DFT results

HSE06@PBE gives an isolated sheet of Tl2O (+3% in-plane biaxial strain) a theoretical smallest direct gap of 1.672 eV.

WC predicts that trigonal Hg2Zn2S3Se [No. 156] (remark: doubtful: it includes the strain energy of another functional's geometry) has a formation energy of -0.45 eV per atom.

PBEsol predicts that trigonal MgZnO2 [No. 156] (-3% biaxial strain parallel to (0001)) has a lattice constant a of 3.169 Å, a lattice constant c of 5.290 Å, a density of 4.391 g/cm³, a mean distance to the nearest neighbour of 1.951 Å, a shortest distance from O to its first shell of neighbours of 1.939 Å and a longest distance from O to its first shell of neighbours of 1.970 Å.

PET-MAD-S 1.6 (machine-learned potential) predicts that Ge-III has a shear modulus (Hill average) of 42.21 GPa, a Young's modulus (Hill average) of 101.3 GPa, an energy relative to the P63/mmc structure of 193.1 meV/atom, a Poisson's ratio (Hill average) of 0.200, a Vickers hardness (empirical estimate) of 6.373 GPa and a longitudinal speed of sound in a polycrystal of 4.412 km/s. In the lab, Ge (Fd-3m) shows a shear modulus of 56.46 GPa, a Young's modulus of 138 GPa, a microindentation hardness of 800 kgf/mm² (single crystal) and a longitudinal speed of sound of 5.5 km/s (single crystal). In the lab, Ge (cubic, Fd-3m) shows a Poisson's ratio of 0.278.

PET-OMAD-S (machine-learned potential) predicts that rhombohedral In4GaAs2Sb3 [No. 160] (remark: without LO-TO splitting) has a highest zone-center phonon frequency of 210 cm⁻¹.

LDA predicts that rhombohedral SiGe [No. 166] (-1.5% biaxial strain parallel to (11-20)) has a lowest optical phonon at the zone centre (negative if imaginary) of 73.96 cm⁻¹.

rigid-ion Morse (force field) predicts that orthorhombic GeSiO4 [No. 65] (+1.6% equibiaxial strain in (001), other strain components zero) (remark: without LO-TO splitting) has a highest zone-center phonon frequency of 964 cm⁻¹.

r2SCAN gives normal spinel Mg2TiO4 a theoretical band gap of 5.04 eV.